Simulation summary

Within r²SCAN, monoclinic Ca1 O7 Si2 Th1 (space group C2, No. 5) is found to have a quadrupole coupling size (Th) of 3735 MHz, a highest NQR line (Th) of 1051 MHz, a field gradient Vzz (Si) of 2.05 ×10²¹ V/m² and a field gradient's asymmetry (Si) of 0.23.

Within r²SCAN, monoclinic Cd2 F8 Mg1 Sr1 (space group P2/m, No. 10) is found to have a quadrupole coupling size (Mg) of 2.63 MHz, a highest NQR line (Mg) of 0.729 MHz, a field gradient Vzz (Cd) of 5.66 ×10²¹ V/m² and a field gradient's asymmetry (Cd) of 0.39.

LiSr2TcO6 (space group P21/c) was studied in r²SCAN, where its quadrupole coupling size (Sr) equals 19.9 MHz, its highest NQR line (Sr) equals 3.21 MHz, its field gradient Vzz (Tc) equals 0.55 ×10²¹ V/m², its field gradient's asymmetry (Tc) equals 0.60, its quadrupole coupling size (Tc) equals 1.71 MHz and its highest NQR line (Tc) equals 0.277 MHz.

Within r²SCAN+U, monoclinic Cl8 Li2 Np1 Sr1 (space group P2/m, No. 10) is found to have a quadrupole coupling size (Sr) of 43.0 MHz and a highest NQR line (Sr) of 6.63 MHz.

Within r²SCAN, monoclinic Ba2 O6 Sr1 U1 (space group P2₁/c, No. 14) is found to have a quadrupole coupling size (Sr) of 12.5 MHz, a highest NQR line (Sr) of 2.07 MHz, a field gradient Vzz (U) of 9.19 ×10²¹ V/m² and a field gradient's asymmetry (U) of 0.76.

triclinic Br1 Co1 O4 Tc1 (space group P1̄, No. 2) was studied in r²SCAN+U+rVV10, where its quadrupole coupling size (Tc) equals 9.23 MHz, its highest NQR line (Tc) equals 1.50 MHz, its field gradient Vzz (Br) equals -15.4 ×10²¹ V/m², its field gradient's asymmetry (Br) equals 0.64, its quadrupole coupling size (Br) equals 115 MHz and its highest NQR line (Br) equals 61.2 MHz.

Within r²SCAN, Sr2Mg3In4Al (space group P-4m2) is found to have a quadrupole coupling size (Al) of 1.10 MHz and a highest NQR line (Al) of 0.329 MHz.

HgGaAlSe4 (space group I-4) was studied in r²SCAN+rVV10, where its quadrupole coupling size (Al) equals 2.47 MHz, its highest NQR line (Al) equals 0.740 MHz, its field gradient Vzz (Se) equals -15.7 ×10²¹ V/m² and its field gradient's asymmetry (Se) equals 0.58.

BaSr2Mg (space group P4mm) was studied in r²SCAN, where its quadrupole coupling size (Mg) equals 0.982 MHz and its highest NQR line (Mg) equals 0.295 MHz.

tetragonal Cr1 Nb2 Pt9 (space group P4/mmm, No. 123) was studied in r²SCAN, where its quadrupole coupling size (Cr) equals 7.76 MHz and its highest NQR line (Cr) equals 3.88 MHz.

beta-zinc molybdate was studied in r²SCAN, where its quadrupole coupling size (Mo) equals 5.38 MHz and its highest NQR line (Mo) equals 1.47 MHz.

hexagonal Ni1 Zn2 Zr6 (space group P6̄2m, No. 189) was studied in r²SCAN, where its quadrupole coupling size (Zn) equals 18.9 MHz and its highest NQR line (Zn) equals 5.67 MHz.

tetragonal In1 Pd1 Ti4 (space group P4/mmm, No. 123) was studied in r²SCAN, where its quadrupole coupling size (In) equals 74.6 MHz and its highest NQR line (In) equals 12.4 MHz.

Within r²SCAN, tetragonal Al2 Mn1 Pt9 (space group P4/mmm, No. 123) is found to have a quadrupole coupling size (Al) of 0.275 MHz and a highest NQR line (Al) of 0.083 MHz.

rhombohedral Hf1 Mg1 Zr2 (space group R3̄m, No. 166) was studied in r²SCAN, where its quadrupole coupling size (Hf) equals 1109 MHz, its highest NQR line (Hf) equals 238 MHz, its field gradient Vzz (Zr) equals 2.25 ×10²¹ V/m², its field gradient's asymmetry (Zr) equals 0.00, its quadrupole coupling size (Zr) equals 9.56 MHz and its highest NQR line (Zr) equals 2.87 MHz.

Within r²SCAN, orthorhombic N1 Sc3 Zn1 (space group Cmmm, No. 65) is found to have a quadrupole coupling size (N) of 0.128 MHz and a highest NQR line (N) of 0.110 MHz.

Within r²SCAN, Ti2TaNbC4 (space group P2/m) is found to have a quadrupole coupling size (Nb) of 7.47 MHz and a highest NQR line (Nb) of 1.24 MHz.

Within r²SCAN+rVV10, monoclinic Al1 In1 Te4 Tl2 (space group C2, No. 5) is found to have a quadrupole coupling size (Al) of 4.67 MHz and a highest NQR line (Al) of 1.34 MHz.

monoclinic F6 K1 Rb2 Tl1 (space group C2/m, No. 12) was studied in r²SCAN, where its quadrupole coupling size (K) equals 1.64 MHz, its highest NQR line (K) equals 0.844 MHz, its field gradient Vzz (Tl) equals 1.46 ×10²¹ V/m² and its field gradient's asymmetry (Tl) equals 0.98.

Within r²SCAN+U, orthorhombic La₃Cr₂CmV₂O₁₂ (space group Pmm2, No. 25) is found to have a quadrupole coupling size (V) of 9.34 MHz and a highest NQR line (V) of 1.94 MHz.

orthorhombic Cu1 K1 Pu2 Te4 (space group Cmcm, No. 63) was studied in r²SCAN+rVV10, where its quadrupole coupling size (Cu) equals 9.68 MHz and its highest NQR line (Cu) equals 5.48 MHz.

tetragonal Ba1 Ca1 N2 Rh2 (space group P4̄m2, No. 115) was studied in r²SCAN, where its quadrupole coupling size (Ca) equals 0.305 MHz, its highest NQR line (Ca) equals 0.065 MHz, its field gradient Vzz (Rh) equals -13.8 ×10²¹ V/m², its field gradient's asymmetry (Rh) equals 0.03, its field gradient Vzz (N) equals -4.78 ×10²¹ V/m² and its field gradient's asymmetry (N) equals 0.07.

hexagonal C2 P1 S1 Ti4 (space group P6̄m2, No. 187) was studied in r²SCAN, where its quadrupole coupling size (S) equals 3.68 MHz and its highest NQR line (S) equals 1.84 MHz.

Within r²SCAN+U, SrMnO2Cl (space group Cmcm) is found to have a quadrupole coupling size (Mn) of 87.0 MHz, a highest NQR line (Mn) of 26.0 MHz, a field gradient Vzz (O) of -3.26 ×10²¹ V/m², a field gradient's asymmetry (O) of 0.36, a quadrupole coupling size (O) of 2.02 MHz and a highest NQR line (O) of 0.591 MHz.

orthorhombic F8 Rb2 Xe1 (space group Imm2, No. 44) was studied in r²SCAN, where its quadrupole coupling size (Xe) equals 13.7 MHz and its highest NQR line (Xe) equals 7.43 MHz.

Within r²SCAN+U, orthorhombic Mg1 O4 V2 (space group Pbcm, No. 57) is found to have a quadrupole coupling size (V) of 7.94 MHz and a highest NQR line (V) of 1.68 MHz.

CaNbSbO6 (space group P-31c) was studied in r²SCAN, where its quadrupole coupling size (Nb) equals 44.1 MHz, its highest NQR line (Nb) equals 7.36 MHz, its field gradient Vzz (Sb) equals 2.00 ×10²¹ V/m², its field gradient's asymmetry (Sb) equals 0.00, its quadrupole coupling size (Sb) equals 26.3 MHz and its highest NQR line (Sb) equals 7.89 MHz.

Within r²SCAN+rVV10, monoclinic Mo1 S6 Ta2 (space group C2/m, No. 12) is found to have a quadrupole coupling size (Mo) of 5.53 MHz and a highest NQR line (Mo) of 1.64 MHz.

Sc2BiSb (space group P63/mmc) was studied in r²SCAN+rVV10, where its quadrupole coupling size (Bi) equals 48.2 MHz, its highest NQR line (Bi) equals 8.03 MHz, its field gradient Vzz (Sb) equals 1.88 ×10²¹ V/m², its field gradient's asymmetry (Sb) equals 0.00, its quadrupole coupling size (Sb) equals 24.6 MHz and its highest NQR line (Sb) equals 7.39 MHz.

La2GeO2S3 (space group Pnma) was studied in r²SCAN, where its quadrupole coupling size (Ge) equals 43.1 MHz, its highest NQR line (Ge) equals 7.18 MHz, its field gradient Vzz (O) equals 0.43 ×10²¹ V/m², its field gradient's asymmetry (O) equals 0.81, its quadrupole coupling size (O) equals 0.268 MHz and its highest NQR line (O) equals 0.073 MHz.

monoclinic Ba1 Cl5 Gd1 (space group C2/c, No. 15) was studied in r²SCAN+rVV10, where its quadrupole coupling size (Gd) equals 277 MHz and its highest NQR line (Gd) equals 155 MHz.

Within r²SCAN, orthorhombic barium bismuth tantalate (BaBi₂Ta₂O₉) (space group Cmc2₁, No. 36) is found to have a quadrupole coupling size (Bi) of 550 MHz, a highest NQR line (Bi) of 90.8 MHz, a field gradient Vzz (Ta) of -7.94 ×10²¹ V/m², a field gradient's asymmetry (Ta) of 0.74, a quadrupole coupling size (Ta) of 609 MHz and a highest NQR line (Ta) of 123 MHz.